Calculated properties

Q: What does r2SCAN+rVV10 give for NSb6Sc30Te30 in P1 (spin polarisation off)?
A: The enthalpy of formation is -1.36 eV per atom.

Q: What does r2SCAN+U give for MgNiO2 in R-3m?
A: The enthalpy of formation is -2.14 eV per atom.

Q: What does r2SCAN give for defect chalcopyrite CdGa2Se4?
A: The enthalpy of formation is -0.75 eV per atom.

Task: estimate the r2SCAN result for Ti4WC4N in R-3m.
Answer: enthalpy of formation -1.00 eV per atom